Computed values

## F-covered HfN(100) at a coverage of 19.6 F atoms/nm², starting from the clean surface, removal of one surface atom as NF3(g), 0.81 nm² supercell
rev-vdW-DF2//r2SCAN+rVV10 results
remark: not checked against measurements; a rebuilt layer, which a real surface needn't reach; an upper bound; the slab may be too thin
removal energy at the easiest site found, with any ligands taken from the surface: 16.17 eV

## an O vacancy in amorphous In-Ga-Mg oxide (In:Ga:Mg = 1:1:1), Fermi level at the conduction band minimum, against ½O2
HSE06 (relaxed in HSE06) results
remark: a learned potential made the glass; not checked against measurements
formation energy spread (1σ) over sites at charge +2: 0.59 eV

## CdSe (P6_3mc), wurtzite, (0001)[2-1-10] shear, all other stress components relaxed
DFT-r2SCAN results
shortest interatomic distance d(Cd–Se) at the highest stress for pairs that were neighbours before straining: 2.64 angstrom
largest separation of initially neighbouring cadmium and selenium atoms at the highest stress reached: 2.70 angstrom

## amorphous GaZnO_x (Ga/Zn = 1/5), O atom (bonded to 1 Ga and 3 Zn; 2.72 Å from the defect) at an O vacancy (charge 0; the missing O was bonded to 4 Zn; nearest metals Zn at 1.6 Å, Zn at 1.7 Å, Zn at 1.9 Å, Zn at 2.4 Å and Zn at 3.1 Å)
DFT-r2SCAN results
remark: such values missed their lab check; a learned potential made the glass
¹⁷O quadrupolar coupling constant C_Q: -2.46 MHz
asymmetry η_Q of the quadrupole coupling tensor: 0.70

## the reaction Ru(Cp)* + H* → Ru* + CpH* on Al/Ru-terminated RuAl(110)
rev-vdW-DF2 results
remark: this method puts whole depositions too far uphill
ΔE_r (each adsorbed species calculated separately): 1.20 eV

## reactant adduct in the vapor-phase ligand-exchange step SnH3Cl + BH3 → SnH4 + BH2Cl, spin multiplicity 1
r2SCAN-D4//ωB97X-D3(BJ) results
remark: not checked against measurements
ΔH(298 K) relative to separated reactants: -76.6 kJ mol⁻¹

## reaction Mo(PhMe)2* → Mo(cyclo[C(CH2)CHCHCHCHCH])(PhMe)* + H* on Mo(110)
harmonic transition-state theory on RPBE//rev-vdW-DF2 results
remark: an adsorbate's ring lies on the surface, and has nearly left its metal
common logarithm of the rate constant of the back reaction in s⁻¹ per site, at 300 °C and unit coverages: -8.5

## gaseous In(SiCl3)F2
ωB97X-D3(BJ) results
permanent dipole moment: 3.48 D

## Hf2Si2O5N2 with an amorphous structure, reaction Si-O + H2 → Si-H + H-O of one molecule with one Si-O bond, at one 1.59 Å bond picked as typical, with the attacked Si bonded to 2 O and 2 N, and the leaving O to 1 Si and 1 Hf at an angle of 171° to the bond
r2SCAN+rVV10 results
remark: not checked against measurements; a learned potential made the glass; the search is unsure in glasses with a metal
energy of the unreacted molecule adjacent to the bond vs. the isolated molecule and guest-free glass: -0.29 eV

## vacant O site near the interface of amorphous Al2O3 on bixbyite-phase In2O3(001), d = 3.1 Å from interface 2 into a-Al2O3, local coordination 3 × Al
DFT-HSE06 results
remark: one site in one model; not converged with the cell's size; a lower structure may be missing; this method missed its lab check
effective U for charge state +1: -1.40 eV

## borophosphosilicate glass (Si28B6P4O75, B:P:Si = 3:2:14), reaction B-O + CH3OH → B-OCH3 + H-O of one molecule with one B-O bond, attack on B with 3 O ligands, at one bond of length 1.37 Å selected for a low TS, leaving O attached to 1 B and 1 Si at 125° relative to the bond
r2SCAN on r2SCAN+rVV10 geometries results
remark: barely checked against measurements; the glass is a bond-switching model; probably about 0.2 eV too low, to judge by coupled cluster on molecules
TS energy (relative to the isolated molecule and bare glass): 0.85 eV
barrier height from the molecule's lowest-energy configuration adjacent to the bond: 1.16 eV

## monoclinic ZrO2 (P21/c), Cl on O's site, on the O site with 3 Zr neighbours at a mean 2.09 Å, net spin 0 μB at charge +1 and 1 μB at charge 0
HISS results
remark: the host also self-traps holes; such values missed their lab check
luminescence band width at 0 K for capture of a hole by the defect with charge 0: 0.56 eV

## an O vacancy near the interface of SiO2 on GaN(1-100), 0.7 Å into the amorphous SiO2 from interface 1, at a site bonded to 1 Ga + 1 Si
TASK results
remark: one site in one model; one charge is only metastable; the same calculation in HSE06 missed its lab check
+2/+1 trap level above the GaN valence band edge: -0.08 eV

## amorphous In-Ga-Zn-O (In:Ga:Zn = 5:1:6), O atom (neighbours Zn at 2.15 Å (which has 4 O), In at 2.15 Å (6 O), In at 2.17 Å (5 O), In at 2.31 Å (3 O), Zn at 2.39 Å (5 O); 4.4 Å from the defect) at an O vacancy holding one H (charge 0; as H on metal; the missing O was bonded to 1 In, 1 Ga and 1 Zn; nearest metals Ga at 2.0 Å, In at 2.1 Å, Zn at 2.5 Å, Zn at 3.3 Å and Zn at 3.7 Å)
DFT-r2SCAN results
remark: not checked against measurements; a learned potential made the glass; it may ionize in a larger cell; this form is never the stable one in HSE06
contact hyperfine parameter for O-17: -46.5 MHz
¹⁷O hyperfine tensor eigenvalue closest to zero: -35.2 MHz
¹⁷O hyperfine tensor eigenvalue of second-largest magnitude: -35.3 MHz
¹⁷O hyperfine coupling A_zz (largest-magnitude principal value): -69.2 MHz

## ligand exchange Nb(N(CH3)2)5 + Al(CH3)3 → Nb(N(CH3)2)4(CH3) + Al(N(CH3)2)(CH3)2 in the gas phase
transition-state theory with Eckart tunneling on r2SCAN-D4//ωB97X-D3(BJ) results
remark: not checked against measurements; overstated, as the saddle lies below the reactants
log₁₀ of the second-order rate constant (cm³ molecule⁻¹ s⁻¹) in the infinite-pressure limit at 100 °C: -17.3
log₁₀ of the second-order rate constant (cm³ molecule⁻¹ s⁻¹) in the infinite-pressure limit at 200 °C: -17.4
log₁₀ of the second-order rate constant (cm³ molecule⁻¹ s⁻¹) in the infinite-pressure limit at 300 °C: -17.4
log₁₀ of the second-order rate constant (cm³ molecule⁻¹ s⁻¹) in the infinite-pressure limit at 400 °C: -17.4

## Al2O3-covered 4H-SiC(0001), Al atom (bonded to 5 O at 1.88 to 2.05 Å; 4.1 Å from the defect's centre; 2.1 Å into the amorphous Al2O3 from the interface at the Si face (0001) of 4H-SiC) at interstitial H (charge +1; 4.0 Å into the amorphous Al2O3 from the interface at the Si face (0001) of 4H-SiC) in a stack
PBEsol ΔSCF on HSE06 geometries results
remark: atoms' shifts narrowly missed their lab check; one small model of the interface; the frozen core made Al's shifts 12% off in test molecules
Al 2p core-level shift with respect to the mean binding energy in the interior of a-Al2O3 without the defect: 0.78 eV
initial-state component of the Al 2p binding-energy shift, referenced to the average peak position inside the pristine a-Al2O3: 0.94 eV
core-hole screening part of the aluminum 2p XPS peak shift from the mean position inside the defect-free amorphous Al2O3 layer: -0.16 eV